Computed values

With DFT (LDA), we obtain for In2 Pb1 Sn1 (I-4m2, #119) (-1% [010] uniaxial strain) an atomic volume of 26.2 A^3/atom.
With DFT-PBEsol, we obtain for Cd2 In1 O8 Sc3 (R-3m, #166) an εs of 15.0.
Calculations on Ag2 F2 Pb2 Se1 Te1 (P4mm, #99) with DFT-HSE06 yield a formation energy per atom of -1.07 eV/atom.
Calculations on Al1 Ge1 Si1 Zr2 (Imm2, #44) with r²SCAN+SOC yield a D(E) averaged from about 0.2 eV below to about 0.2 eV above EF of 0.395 states/eV per atom.